Calculations on Ruᵢ in 4H-silicon carbide (space group P6₃mc) (total magnetization (μB): 1 for q = +1, 0 for q = 0, metastable minimum for q = +1) with hybrid DFT (HSE06) (remark: one charge is never the lowest (negative U); such barriers missed their lab check, and real ones can be far lower) yield a classical capture barrier from the configuration-coordinate curves (electron capture at charge +1) of 0.69 eV, a Marcus capture barrier (electron capture at charge +1) of 0.79 eV and a Marcus capture barrier (hole capture at charge 0) of 0.62 eV.
Calculations on the V(O)–V(O) complex in ordered Hf₀.₅Zr₀.₅O₂ (space group Pc) (O sites coordinated by 2 Hf + 1 Zr (mean bond 2.11 Å) and by 2 Hf + 2 Zr (mean bond 2.19 Å), magnetic moment 0 μB for q = -2 and 1 μB for q = -3) with DFT (r2SCAN) (remark: one charge is never the lowest (negative U); one charge would lose its carrier to a band; from an extrapolated curve; such barriers missed their lab check, and real ones can be far lower) yield a classical capture barrier from the configuration-coordinate curves (electron capture at charge -2) of 0.21 eV and a Marcus capture barrier (electron capture at charge -2) of 0.21 eV.
Calculations on the Si(Al)–V(Al) complex in aluminum nitride (AlN) (net spin moment: 2 μB for charge 0, 1 μB for charge -1) with HISS (remark: from an extrapolated curve; such barriers missed their lab check, and real ones can be far lower) yield a classical capture barrier from the configuration-coordinate curves (hole capture at charge -1) of 0.87 eV.
With HISS, we obtain for the F(N)–Ge(Ga) complex in gallium nitride (GaN) (net spin moment: 0 μB for charge +3, 1 μB for charge +2) (remark: one charge is never the lowest (negative U); the pair isn't bound at some charges; one vibration describes it poorly; the carrier changes its orbital on the way; from an extrapolated curve; such barriers missed their lab check, and real ones can be far lower) a classical capture barrier from the configuration-coordinate curves (electron capture at charge +3) of 0.00 eV, a Marcus capture barrier (electron capture at charge +3) of 0.01 eV and a Marcus capture barrier (hole capture at charge +2) of 0.00 eV.
Calculations on V(Ti) in antiferrodistortive strontium titanate (total magnetization (μB): 0 for q = 0, 1 for q = -1, metastable minimum for q = 0) with hybrid DFT (HSE06) (remark: a lower electronic state was found; one charge is never the lowest (negative U); one charge would lose its carrier to a band; depends on the cell's size; may include a distortion of the host itself; such barriers missed their lab check, and real ones can be far lower) yield a classical capture barrier from the configuration-coordinate curves (electron capture at charge 0) of 1.23 eV, a Marcus capture barrier (electron capture at charge 0) of 1.22 eV, a classical capture barrier from the configuration-coordinate curves (hole capture at charge -1) of 0.30 eV and a Marcus capture barrier (hole capture at charge -1) of 0.28 eV.
With hybrid DFT (HSE06), we obtain for the In(Ge)–N(Ge) complex in germanium (Ge) (net spin moment: 0 μB for charge 0, 1 μB for charge -1) (remark: depends on the cell's size; from an extrapolated curve; such barriers missed their lab check, and real ones can be far lower) a classical capture barrier from the configuration-coordinate curves (electron capture at charge 0) of 0.09 eV and a classical capture barrier from the configuration-coordinate curves (hole capture at charge -1) of 2.10 eV.
Calculations on In(P) in indium phosphide (InP) (net spin moment: 0 μB for charge +4, 1 μB for charge +3) with DFT (r2SCAN) (remark: one charge is never the lowest (negative U); the carrier changes its orbital on the way; one vibration describes it poorly; one charge would lose its carrier to a band; such barriers missed their lab check, and real ones can be far lower) yield a classical capture barrier from the configuration-coordinate curves (hole capture at charge +3) of 0.23 eV.
With DD-r²SCAN, we obtain for Zn(Zr) in baddeleyite (zirconia) (net spin moment: 0 μB for charge 0, 1 μB for charge -1) (remark: one charge is never the lowest (negative U); one vibration describes it poorly; the carrier changes its orbital on the way; from an extrapolated curve; such barriers missed their lab check, and real ones can be far lower) a classical capture barrier from the configuration-coordinate curves (electron capture at charge 0) of 0.00 eV and a Marcus capture barrier (electron capture at charge 0) of 0.00 eV.
With hybrid DFT (HSE06), we obtain for Ga(Ti) in rutile (titanium dioxide) (net spin moment: 1 μB for charge 0, 0 μB for charge -1) (remark: depends on the cell's size; the host also self-traps holes; from an extrapolated curve; such barriers missed their lab check, and real ones can be far lower) a classical capture barrier from the configuration-coordinate curves (hole capture at charge -1) of 0.19 eV and a Marcus capture barrier (hole capture at charge -1) of 0.19 eV.
With hybrid DFT (HSE06), we obtain for the Ca(Hf)–Fᵢ complex in m-hafnium oxide (net spin moment: 0 μB for charge -1, 1 μB for charge -2) (remark: the same atoms are lower as another defect; a lower electronic state was found; it has rearranged away from the named sites; one charge is never the lowest (negative U); from an extrapolated curve; such barriers missed their lab check, and real ones can be far lower) a classical capture barrier from the configuration-coordinate curves (electron capture at charge -1) of 0.09 eV and a Marcus capture barrier (electron capture at charge -1) of 0.02 eV.
With DFT (r2SCAN), we obtain for the C(Si)–C(Si) complex in silicon (Si) (net spin moment: 1 μB for charge -1, 0 μB for charge -2) (remark: the pair isn't bound at some charges; such barriers missed their lab check, and real ones can be far lower) a classical capture barrier from the configuration-coordinate curves (electron capture at charge -1) of 0.01 eV, a Marcus capture barrier (electron capture at charge -1) of 0.01 eV and a Marcus capture barrier (hole capture at charge -2) of 1.23 eV.
With HISS, we obtain for the C(O)–Kᵢ complex in alpha-quartz silica (space group P3₂21) (net spin moment: 1 μB for charge 0, 0 μB for charge -1) (remark: such barriers missed their lab check, and real ones can be far lower) a classical capture barrier from the configuration-coordinate curves (electron capture at charge 0) of 1.51 eV and a Marcus capture barrier (electron capture at charge 0) of 1.51 eV.
Calculations on the Cu(Zn)–V(O) complex in zinc oxide (ZnO) (net spin moment: 1 μB for charge +2, 0 μB for charge +1) with DFT (r2SCAN) (remark: such barriers missed their lab check, and real ones can be far lower) yield a classical capture barrier from the configuration-coordinate curves (electron capture at charge +2) of 0.00 eV, a Marcus capture barrier (electron capture at charge +2) of 0.00 eV, a classical capture barrier from the configuration-coordinate curves (hole capture at charge +1) of 0.00 eV and a Marcus capture barrier (hole capture at charge +1) of 0.00 eV.
Calculations on Cu(La) in hexagonal lanthanum oxide (space group P3̄m1) (net spin moment: 0 μB for charge 0, 1 μB for charge -1) with HISS (remark: it has rearranged away from the named sites; such barriers missed their lab check, and real ones can be far lower) yield a classical capture barrier from the configuration-coordinate curves (electron capture at charge 0) of 1.43 eV and a Marcus capture barrier (electron capture at charge 0) of 1.32 eV.
Calculations on Na(Ga) in β-gallium oxide (space group C2/m) (at the Ga site with 6 O neighbors (average distance 2.00 Å), spin moment 1 μB in the +1 charge state and 0 μB in the 0 charge state) with DFT (r2SCAN) (remark: the spin is unsure; such barriers missed their lab check, and real ones can be far lower) yield a classical capture barrier from the configuration-coordinate curves (electron capture at charge +1) of 1.41 eV.
With DD-r²SCAN, we obtain for B(Be) in wurtzite beryllium oxide (net spin moment: 0 μB for charge -1, 1 μB for charge -2) (remark: it has rearranged away from the named sites; one charge is never the lowest (negative U); one vibration describes it poorly; such barriers missed their lab check, and real ones can be far lower) a classical capture barrier from the configuration-coordinate curves (electron capture at charge -1) of 0.45 eV.
With DD-r²SCAN, we obtain for Re(In) in c-indium oxide (at the In site with 6 O neighbors (average distance 2.19 Å), spin moment 0 μB in the +4 charge state and 1 μB in the +3 charge state) (remark: the host also self-traps holes; such barriers missed their lab check, and real ones can be far lower) a classical capture barrier from the configuration-coordinate curves (hole capture at charge +3) of 0.01 eV and a Marcus capture barrier (hole capture at charge +3) of 0.01 eV.
With DFT (r2SCAN), we obtain for Pb(Zn) in zinc-blende ZnS (space group F4̄3m) (net spin moment: 0 μB for charge +2, 1 μB for charge +1) (remark: such barriers missed their lab check, and real ones can be far lower) a classical capture barrier from the configuration-coordinate curves (electron capture at charge +2) of 1.83 eV, a classical capture barrier from the configuration-coordinate curves (hole capture at charge +1) of 0.06 eV and a Marcus capture barrier (hole capture at charge +1) of 0.06 eV.
With DD-r²SCAN, we obtain for Mg(Ge) in alpha-quartz germanium dioxide (space group P3₁21) (net spin moment: 1 μB for charge -1, 0 μB for charge -2) (remark: the carrier changes its orbital on the way; such barriers missed their lab check, and real ones can be far lower) a classical capture barrier from the configuration-coordinate curves (electron capture at charge -1) of 0.69 eV, a Marcus capture barrier (electron capture at charge -1) of 0.85 eV and a Marcus capture barrier (hole capture at charge -2) of 1.39 eV.
Calculations on Ni(Y) in cubic yttrium oxide (space group Ia3̄) (6-coordinate Y site, mean Y–O bond length 2.28 Å, spin-only moments 2 μB (charge -1) and 1 μB (charge -2), charge -2 in a higher-lying local minimum) with DFT (r2SCAN) (remark: a real capture probably passes through an excited state; one vibration describes it poorly; from an extrapolated curve; such barriers missed their lab check, and real ones can be far lower) yield a classical capture barrier from the configuration-coordinate curves (electron capture at charge -1) of 0.30 eV and a Marcus capture barrier (electron capture at charge -1) of 0.19 eV.
With hybrid DFT (HSE06), we obtain for As on Ga's site next to a vacancy of Ga in zinc-blende GaAs (space group F-43m) (net spin 1 μB at charge 0 and 0 μB at charge -1) (remark: from an extrapolated curve; such barriers missed their lab check, and real ones can be far lower) a classical capture barrier from the configuration-coordinate curves (electron capture at charge 0) of 0.48 eV, a Marcus capture barrier (electron capture at charge 0) of 1.06 eV, a classical capture barrier from the configuration-coordinate curves (hole capture at charge -1) of 0.09 eV and a Marcus capture barrier (hole capture at charge -1) of 0.03 eV.
Calculations on V(Zn) in zinc telluride (ZnTe) (net spin moment: 1 μB for charge -1, 0 μB for charge -2) with DFT (r2SCAN) (remark: depends on the cell's size; from an extrapolated curve; such barriers missed their lab check, and real ones can be far lower) yield a classical capture barrier from the configuration-coordinate curves (hole capture at charge -2) of 0.43 eV.
Calculations on In(Al) in alpha-alumina (net spin moment: 1 μB for charge -1, 0 μB for charge -2) with hybrid DFT (HSE06) (remark: one charge is never the lowest (negative U); such barriers missed their lab check, and real ones can be far lower) yield a classical capture barrier from the configuration-coordinate curves (electron capture at charge -1) of 0.07 eV and a Marcus capture barrier (electron capture at charge -1) of 0.07 eV.
With DD-r²SCAN, we obtain for V(P) in gallium phosphide (GaP) (net spin moment: 0 μB for charge -1, 1 μB for charge -2) (remark: one charge is never the lowest (negative U); from an extrapolated curve; such barriers missed their lab check, and real ones can be far lower) a classical capture barrier from the configuration-coordinate curves (electron capture at charge -1) of 0.00 eV.
Calculations on Pd(Mg) in magnesium oxide (MgO) (net spin moment: 0 μB for charge +2, 1 μB for charge +1) with hybrid DFT (HSE06) (remark: the carrier changes its orbital on the way; from an extrapolated curve; such barriers missed their lab check, and real ones can be far lower) yield a classical capture barrier from the configuration-coordinate curves (electron capture at charge +2) of 2.05 eV.
With hybrid DFT (HSE06), we obtain for Al on Zn's site next to a vacancy of Ga in InGaZnO4 (space group P2/m) (with its cations ordered, net spin 1 μB at charge -1 and 0 μB at charge -2) (remark: one charge is never the lowest (negative U); the same atoms are lower as another defect; the carrier changes its orbital on the way; such barriers missed their lab check, and real ones can be far lower) a classical capture barrier from the configuration-coordinate curves (electron capture at charge -1) of 0.02 eV, a Marcus capture barrier (electron capture at charge -1) of 0.07 eV and a Marcus capture barrier (hole capture at charge -2) of 0.03 eV.
Calculations on V(Zr) in zircon-type ZrSiO₄ (net spin moment: 1 μB for charge +1, 0 μB for charge 0) with DD-r²SCAN (remark: the carrier changes its orbital on the way; from an extrapolated curve; such barriers missed their lab check, and real ones can be far lower) yield a classical capture barrier from the configuration-coordinate curves (hole capture at charge 0) of 0.02 eV.
With hybrid DFT (HSE06), we obtain for the Ga(Si)–Hᵢ complex in zinc-blende Si₀.₅Ge₀.₅ (space group F4̄3m) (ordered-alloy cell, spin magnetization 1 μB with defect charge -1 and 0 μB with defect charge -2, defect charge -1 taken in a metastable atomic arrangement) (remark: one charge is never the lowest (negative U); the pair isn't bound at some charges; depends on the cell's size; from an extrapolated curve; such barriers missed their lab check, and real ones can be far lower) a classical capture barrier from the configuration-coordinate curves (hole capture at charge -2) of 0.50 eV.